Calculated properties

According to HSE06 hybrid DFT, Y-site vanadium in C-type yttrium oxide (6-fold O-coordinated Y site, mean distance 2.28 Å, total magnetic moment 1 μB for q = +3 and 0 μB for q = +2) (remark: from an extrapolated curve; such values missed their lab check) has a Franck–Condon energy EFC in final charge state +3, from the ground-state geometry of initial charge state +2 of 1.16 eV and a Huang–Rhys S of the final charge state +3 after a vertical transition at the geometry of charge state +2 of 33.

At the rev-vdW-DF2//r²SCAN+rVV10 level, the ligand transfer F* + CH3COOH → CH3COO* + HF, which hands CH3COO to a top Zn atom (originally bonded to 4 F and 1 O) on fluorinated wurtzite ZnO(10-10) with 11.9 F/nm² (1.34 nm² surface cell) (remark: r2SCAN+rVV10 missed its lab check on barriers; a lower path may exist; the surface is metastable, as it has a lower form) shows an activation energy from the adsorbed state of 0.53 eV, a saddle-point energy relative to the separated reactants of -0.49 eV, a barrier for the reverse step, starting from the adsorbed products of 0.12 eV and an overall activation energy with desorption included, taken as the largest climb from any state to a later one of 0.84 eV.

According to HSE06 at r²SCAN's lattice, F on C's site next to interstitial O in 4H-SiC in P63mc (4H polytype, charge 0, Cs symmetry, local vibrational mode: the only one, an asymmetric Si-O-Si stretch) (remark: may lie within the host's longitudinal optical band) has a harmonic wavenumber for a supercell of 96 lattice sites with single-k-point sampling of 1019 cm^-1.

According to HSE06 on r²SCAN+rVV10 geometries, antipolar Pbca-HfO2 with 12.5% of the host cations replaced by lanthanum and 3.12% of the oxygen sites left vacant to compensate (Hf28La4O62 SQS supercell, one configuration, matched to the polar phase's (111) plane at +2% biaxial strain, own lowest-energy orientation) (remark: not checked against measurements) has a calculated energy gap (counting any defect levels) of 5.50 eV.

According to LAK on r²SCAN geometries, an O atom (bonded to 2 In and 2 Zn; 3.44 Å from the defect) at an O vacancy holding one H (charge -1; as H on metal; the missing O was bonded to 1 In and 2 Zn; nearest metals Zn at 1.6 Å, Zn at 1.8 Å, In at 1.8 Å, Zn at 2.8 Å and In at 2.9 Å) in amorphous In-Ga-Zn oxide (In:Ga:Zn = 1:1:4) (remark: such values missed their lab check; a learned potential made the glass; metals trap two of the electrons, and in HSE06 such forms are almost never as stable as charge +1) has a ¹⁷O QCC (C_Q) of -3.15 MHz.

At the r2SCAN meta-GGA level, an excess Li atom in non-crystalline Ni50Zr50 (starting positions at the largest voids, after relaxation, mean over sites) (remark: a learned potential made the glass) shows a net Bader charge on Li at the saddle point of the lowest-barrier jump of 0.80 e, an atoms-in-molecules (AIM) volume of Li at the saddle of the easiest diffusion jump of 3.0 Å³, a Li magnetic moment at the saddle point of the easiest hop of 0 Bohr magnetons and a closest-atom distance from Li at the transition state of the lowest-barrier diffusion hop of 2.33 angstrom.

According to HSE06 hybrid DFT, near-interfacial oxygen vacancy in the Al2O3/Si(001) system (2.3 Å into amorphous Al2O3 from interface 2, the lower (001) face of Si against Al2O3, site bonded to 3 Al) (remark: one site in one model; shallow levels aren't counted; includes a wider rearrangement of the stack; a lower structure may be missing) has a stable defect charge at EF − EV = 0, with EV that of Si of 2 e and a stable defect charge at the n-type limit of the Si gap (EF = E_CBM) of 1 e.

At the RPBE on rescaled r²SCAN geometries level, a freestanding 1.78 nm thick membrane with (110) surface orientation, made of cubic zirconium nitride in #225 (11-layer slab at 300 K, current in the [1-10] direction) (remark: not checked against measurements) shows a ballistic conductance normalised to width of 19.5 G₀/nm, a ballistic conductance per unit cross-sectional area of 0.844 ×10¹⁵ S/m², an area-normalized ballistic conductance relative to bulk of 0.758, a σ/σ_bulk (same constant τ) of 0.489 and a ratio of majority-spin to total ballistic conductance of 51 %.

According to HSE06 hybrid DFT, the Si_Hf–V_O center in HZO in #7 (O site, CN = 2 Hf + 1 Zr, ⟨d⟩ = 2.11 Å, M = 0 μB (q = 0) and 1 μB (q = -1), metastable geometry for q = 0) (remark: such energies were too low in their lab check) has an E_abs for electron photoemission to the conduction band from q = -1 (vertical) of 2.03 eV.

According to RPBE, Cr solute at the Σ5(310)[001] STGB in fcc Rh (one solute per 0.91 nm² of boundary area) (remark: the same calculation in r2SCAN missed its lab check) has an E_seg,min (from a bulk Rh substitutional site, negative if bound) of -0.10 eV.

According to HISS, the point defect Zr_Hf in orthorhombic hafnium oxide in #29 (N↑ − N↓ equivalent to 0 μB at q = 0 and 1 μB at q = -1) (remark: from an extrapolated curve; such barriers missed their lab check, and real ones can be far lower) has an electron capture barrier Eb (classical, CCD, initial charge state q = 0) of 0.03 eV and a Marcus activation energy for electron capture by the defect in charge state 0 of 0.03 eV.

At the r²SCAN ΔSCF on r²SCAN+rVV10 geometries level, a C atom (in C5HCuF6O2; bonded to O and 2 C; one of 2 alike) of the adsorbed product of the step O-H* + Cu(hfac)2 → O-Cu(hfac)* + Hhfac on α-cristobalite SiO2 (101) with silanol number αOH = 4.9 nm⁻² (single silanols) (adsorbed at a surface density of 0.61 × 10¹⁴ per cm²) (remark: its lab check passed, but had no case like this; the product may have lower forms; less sure, as electrons probably drifted into a level that the hole pulls down) shows a binding energy Eb of the carbon 1s level with respect to the vacuum level of the surface without adsorbates (calibrated to one measured line) of 293.75 eV.

At the LAK ΔSCF on r²SCAN geometries level, an In atom (with a share of the trapped electrons; neighbours O at 2.15, 2.21, 2.26, 2.41 and 2.58 Å; nearest metal Ga at 2.79 Å; 1.75 Å from the defect) at an O vacancy (charge 0; the missing O was bonded to 2 In and 1 Ga; nearest metals Ga at 1.5 Å, In at 1.8 Å, In at 2.3 Å, Ga at 3.4 Å and Ga at 3.4 Å) in amorphous InGaO_x (In/Ga = 1/2) (remark: not checked against measurements; a learned potential made the glass) shows an In 3d XPS binding energy shift vs. the mean over In atoms in the defect-free film of -0.05 eV.

According to DFT (PBEsol), a 6-atom Nb cluster on a free monolayer of MoS2, with one top S in 16 missing (lowest form found, unreacted with the surface) (remark: the same calculation in r2SCAN+rVV10 missed its lab check; rests on an intact structure that is metastable against reacting with the surface; the program warned about an electronic state) has a per-atom atomization energy of the supported cluster, to free atoms and the bare surface of 5.96 eV.

At the LAK level, orthorhombic LuPdGe in #44 (at the r2SCAN equilibrium geometry, lattice constants ordered a < c < b) shows a ⟨vF⟩ of 5.25 ×10⁵ m/s.

At the HSE06 on r²SCAN+rVV10 geometries level, Ti-doped antipolar orthorhombic Pbca Hf0.75Zr0.25O2 with 6.25% of the cation sites occupied by Ti (zero pressure, one Hf23Zr7Ti2O64 SQS) (remark: not checked against measurements) shows an E − E_Pca2_1 of -8.6 meV per formula unit.

According to PBEsol ΔSCF on r²SCAN+rVV10 geometries, a Mo atom (in Cl4Mo; bonded to 4 Cl, and to 3 Ni of the surface) of the adsorbed product of the step MoCl5 → MoCl4* + Cl* on uncovered (111) face of nickel (adsorbed at a surface density of 1.20 × 10¹⁴ per cm²) (remark: its lab check passed, but had no case like this; its calibration, in a metal, may not carry over; the product may have lower forms; about the mean of a spin-split line; less sure for a transition metal in a compound) has a Mo 3d5/2 BE (vs. EF, one-point calibration to experiment) of 228.04 eV.

According to r2SCAN meta-GGA, an O atom (bonded to 3 In and 1 Zn at 1.94 to 2.42 Å) in amorphous InZnO_x (In/Zn = 5/1) (pristine, quenched model 3) (remark: such values missed their lab check; a learned potential made the glass) has a ¹⁷O QCC (C_Q) of -1.56 MHz and an electric field gradient asymmetry parameter of 0.45.

According to TASK, a Ga vacancy near the SiO2 interface on both polar faces of Al0.25Ga0.75N (3.2 Å from interface 1 toward the Al0.25Ga0.75N bulk, metal-polar (0001) Al0.25Ga0.75N/SiO2 boundary, bonds to 4 N) (remark: one site in one model; not converged with the cell's size; the same calculation in HSE06 missed its lab check) has a thermodynamic charge transition level ε(-2/-3) referenced to the Al0.25Ga0.75N valence band maximum of 2.32 eV.

At the DD-RSH-CAM level, the point defect Au_Ga in cubic Ga3AlP4 in #215 (alloy with an ordered atomic arrangement) (remark: spin-orbit coupling matters here, and is left out; less sure for a partly filled d or f shell) shows an E(1+/0) - E_VBM of 0.18 eV, an E_CBM - E(1+/0) of 2.19 eV, an E(0/1-) - E_VBM of 0.76 eV, an E_CBM - E(0/1-) of 1.61 eV, an E(1-/2-) - E_VBM of 1.25 eV and an E_CBM - E(1-/2-) of 1.13 eV.

According to RPBE//rev-vdW-DF2, C–SiI bond scission in cyclo[CH(SiI)CHCHCHCH]* giving (Cp)* + SiI* on Ni/Si-terminated NiSi(010) (lattice axes b < a < c) has an Ea from the adsorbed reactant of 0.56 eV.

At the PBEsol ΔSCF on r²SCAN+rVV10 geometries level, a surface O atom (bonded to Ga, and to Ti of the adsorbate; 0.1 Å below the adsorbate-free surface's top heavy atom) beside the adsorbed product of the step O-H* + TiCl4 → O-TiCl3* + HCl on GaAs(110) with coadsorbed OH and H, one on each first-layer Ga and As atom, respectively (adsorbed at a surface density of 0.74 × 10¹⁴ per cm²) (remark: its lab check passed, but had no case like this; the surface is metastable, as it has a lower form; the product may have lower forms) shows a binding energy Eb of the oxygen 1s level with respect to the vacuum level of the surface without adsorbates (calibrated to one measured line) of 535.92 eV.

At the ωB97X-D3(BJ) level, the gas-phase ligand exchange GeCl3CH2CH3 + Zn(C2H5)2 → GeCl2(CH2CH3)2 + Zn(C2H5)Cl shows a Ge–Cl bond distance (reacting bond, first reactant) of 2.13 angstrom, a Mayer's bond order for the reacting germanium-chlorine bond in the first-listed reactant of 1.07, a net charge on the Ge atom in reactant 1 by Hirshfeld partitioning of 0.42 e, a reacting Zn-C bond distance in reactant 2 of 1.96 angstrom, a BO_Mayer(Zn–C) of the reacting bond in reactant 2 of 0.97 and a Zn Hirshfeld charge (reactant 2) of 0.48 e.

At the DD-PBE0 on HSE06 geometries level, the Hf_Zr–N_O center in monoclinic zirconia (charge 0, spin 1/2, on the O site with 3 Zr at a mean 2.09 Å, about C1 symmetry, nucleus: Zr with 6 O at 2.04 to 2.27 Å and 1 N at 2.20 Å, 2.2 Å from the atom with the most spin) (remark: this charge is never the stable one) shows a ⁹¹Zr nuclear quadrupole coupling constant (NQCC) of -28.5 MHz and a Voronoi spin population of the atom of -0.007 electrons.

At the r²SCAN ΔSCF on r²SCAN+rVV10 geometries level, a surface Si atom (bonded to 4 Si, and to Cu of the adsorbate; 1.1 Å below the adsorbate-free surface's top heavy atom) beside the adsorbed product of the step Si-H* + Cu(dmap)2 → Si-Cu(dmap)* + Hdmap (dmap = 1-dimethylamino-2-propoxo) on Si(100)-(2×1), with one H on each dimer atom (coverage 0.85 per nm²) (remark: its lab check passed, but had no case like this; the product may have lower forms) shows a binding energy Eb of the silicon 2p3/2 level with respect to the vacuum level of the surface without adsorbates (calibrated to one measured line) of 104.05 eV, a XPS chemical shift of Si 2p3/2 from the substrate component of 0.20 eV, an initial-state contribution to the substrate-referenced silicon 2p3/2 binding-energy shift of 0.19 eV and a relaxation contribution to the Si 2p3/2 chemical shift with respect to the substrate peak of 0.01 eV.

According to r²SCAN+rVV10, the band of the antisymmetric N-H stretch of weakly hydrogen-bonded NH2 bonded to Si (one mode per cell) at the reacting site after the step N-H* + SiMe3(NMe2) → N-SiMe3* + HNMe2 on amorphous Si3N4 with 4.3 NH2/nm² and 4.3 NH/nm² (cell area 1.2 nm²) (remark: not checked against measurements; one small patch, and a learned potential made the glass; the product may have lower forms) has a per-cell infrared absorption intensity for light polarized normal to the surface of 0.8 km/mol.

At the RPBE ΔSCF on r²SCAN+rVV10 geometries level, a C atom (bonded to 3 H and N; C-N 1.47 Å; one of 7 alike) of intact adsorbed Mo(NMe2)4 on bare Mo(110) (coverage 0.89 per nm²) (remark: its lab check passed, but had no case like this; partly dissociated, with a bond stretched by over 18%) shows a C 1s BE (vs. EF, one-point calibration to experiment) of 285.30 eV.

According to HSE06 hybrid DFT, a Ge DB backed by three Ge atoms near the Ge(001)/GeO2 interface (1.5 Å into the Ge from interface 2, total charge 0, reaction: Ge• + H2O → Ge-OH + H) (remark: one path at one site in one model; not checked against measurements) has an energy of the initial state with respect to the neutral dangling bond plus free H2O of 0.04 eV.

At the r²SCAN on r²SCAN+rVV10 geometries level, the adsorbed product of the step O-H* + ZnEt2 → O-ZnEt* + C2H6 on O-terminated TiN(111) (1 ML of O on the sites of the next N layer, with H on one third of the O atoms) (adsorbed at a surface density of 1.08 × 10¹⁴ per cm²) (remark: an idealized termination; the product may have lower forms) shows a work function with the adsorbate present of 3.79 eV.

According to transition-state theory on HSE06-D3(BJ)//r²SCAN+rVV10, the reaction O-H* + Ti(NMe2)4 → O-Ti(NMe2)3* + HNMe2 (first ligand exchange) on AlN(10-10), with one OH on each top Al and one H on each top N (0.93 nm² cell) (remark: r2SCAN+rVV10 missed its lab check on barriers; a lower path may exist) has a log10 of the rate coefficient in s⁻¹ for crossing the barrier out of the adsorbed state at 100 °C of 11.2, a log10 of the rate coefficient in s⁻¹ for crossing the barrier out of the adsorbed state at 200 °C of 11.4, a log10 of the rate coefficient in s⁻¹ for crossing the barrier out of the adsorbed state at 300 °C of 11.5 and a log10 of the rate coefficient in s⁻¹ for crossing the barrier out of the adsorbed state at 400 °C of 11.5.

According to HSE06 on r²SCAN geometries, an O atom (bonded to 1 In and 2 Ga; 3.80 Å from the defect) at an O vacancy holding one H (charge +1; as H on metal; the missing O was bonded to 1 In, 1 Ga and 1 Zn; nearest metals Ga at 1.9 Å, In at 2.1 Å, Zn at 2.2 Å, Ga at 3.5 Å and Zn at 3.6 Å) in amorphous oxide with a metal composition of In:Ga:Zn = 1:4:1 (remark: such values missed their lab check; a learned potential made the glass) has a ¹⁷O QCC (C_Q) of 5.12 MHz.

At the optB86b-vdW on r²SCAN geometries level, the point defect W_Al in cubic IrAl in #221 (remark: not checked against measurements; may not be converged with the cell's size) shows a solution energy of W relative to bulk W and bulk Al of 3.98 eV.